First-principles data

crystal	symmetry	system	functional	remark	result	expt.
tetragonal ordered Mg₀.₅Hg₀.₅SiAs₂	I4̄	-	GGA-PBEsol	-	average volume per atom 23.6 A^3/atom	-
orthorhombic Ni₃IrCo₄	C222	-	r²SCAN	-	avg. distance from Ni to its 12 NNs 2.512 Å	-
orthorhombic Mo	Cccm	-	r2SCAN+SOC	-	calculated bandgap 0.00 eV	Mo (Im-3m): band gap 0 eV (a metal, no gap)
tetragonal Ba₃Hf₂S₇	I4/mmm	-	HSE12	-	calculated min. direct gap 2.146 eV	-
tetragonal Hf₂TiSiO₈	I4̄m2	-	HSE06	-	calculated bandgap 5.53 eV	-
orthorhombic TiRuC	Pmn2₁	-	r²SCAN	-	dimensionless electron–phonon coupling λel-ph 0.403; electron mean free path λ (300 K) 3.455 nm	-
cubic CrSn₄	Im3̄m	-	GAM	-	net magnetization 0.66 μB/atom	-
tetragonal TiIrRhIn	I4̄m2	+1% biaxial strain in the (001) plane	SCAN	-	D(E) averaged from about 0.2 eV below to about 0.2 eV above EF 0.283 states/eV per atom; average Fermi velocity 6.325 10⁵ m/s	-
MgHgSe2	P-4m2	+3.6% biaxial strain in the (001) plane	WC	without LO-TO splitting	highest Γ-point phonon frequency 274 1/cm	-
tetragonal Nb₇Au	P4/mmm	-	PET-OMAD-S (machine-learned potential)	-	bulk modulus K 160 GPa	-
ZrTiGe	I4/mmm	-	HSE06	-	D(E) averaged from about 0.4 eV below to about 0.4 eV above EF 0.738 states/eV per atom; frequency of the highest optical mode at Γ in the computed cell 330.6 1/cm	-
D022 TaNi₃	I4/mmm	-	HISS	-	D(E) averaged from about 0.2 eV below to about 0.2 eV above EF 0.242 states/eV per atom; average Fermi velocity 6.811 10⁵ m/s	-
V6In2N	Fm-3m	-	PET-OMAD-S (machine-learned potential)	-	formation energy -0.29 eV/atom	-
tetragonal AgLi₂PS₄	I4̄2m	+4.5% shear strain between [100] and [001]	optB86b-vdW	-	elastic strain energy 2.066 meV atom⁻¹; shearing stress 0.748 GPa	-
TaCo2B2	I4/mmm	-1.5% biaxial strain in the (110) plane	HSE03	-	average volume per atom 9.2 A^3/atom	-
cubic RbKSe	F4̄3m	-	r²SCAN	-	ρ 2.760 g/cm³; average nearest-neighbor distance ⟨dNN⟩ 3.413 Å; cell parameter a 7.883 Å; ⟨dNN⟩ (Se site, 8-fold coordination) 3.413 Å	-